Computed values

Within optB88-vdW//rev-vdW-DF2, SiH4 adsorbed on the CH3-precovered Si-terminated TaSi2(10-12) surface (7.9 CH3/nm²) (1.53 nm² of surface per periodic cell) (remark: the same calculation in rev-vdW-DF2 missed its lab check on clean surfaces; the surface itself rearranges; the layer rearranges into a higher form than its reference, and a lower one may exist; it may split as it lands; an adsorbed state may be short-lived; the layer has a lower arrangement that the search missed) is found to have a change in adsorption energy from the clean surface (positive if weaker) of -0.03 eV.